Antisite disorder in Ru1 Si1 in Pm-3m (LRO parameter 0.51, ordered = 1, random = 0) was studied in PBEsol (remark: the lattice partly rebuilt itself on relaxing; a cell changed shape, which a film might not allow), where its closest Ru···Ru contact equals 2.47 Å, its closest Ru···Si contact equals 2.24 Å and its closest Si···Si contact equals 2.31 Å.